{"compound": "MgZr₆Sn", "space_group": "P6̄m2", "system": "isolated Os impurity", "method": "DFT-r2SCAN", "dissolution energy of osmium [eV]": 0.54, "ΔH_sol(Os) at saturation [eV]": 1.79, "change in crystal volume on incorporating a single osmium impurity [Å3]": -6.3}
{"compound": "Hf₄ZrN₅", "space_group": "I4/m", "system": "isolated Os impurity", "method": "DFT-r2SCAN", "dissolution energy of osmium [eV]": 3.58, "ΔH_sol(Os) at saturation [eV]": 3.58, "change in crystal volume on incorporating a single osmium impurity [Å3]": -3.8}